Calculated properties

At the AFQMC on the volume (against r2SCAN) level, CeSiO4 [I41/amd] shows a correction by AFQMC to the volume of -1.7 %.

At the AFQMC on the volume (against r2SCAN+rVV10) level, CaCd₂As₂ [P3̄m1, trigonal] shows a correction by AFQMC to the volume of 1.0 %.

At the AFQMC on the volume (against r2SCAN+rVV10) level, Li₂CaO₂ [P3̄m1, trigonal] shows a correction by AFQMC to the volume of 1.8 %.

According to AFQMC on the volume (against r2SCAN), CaY₂Se₄ [P2/m, monoclinic] has a correction by AFQMC to the volume of -1.9 %.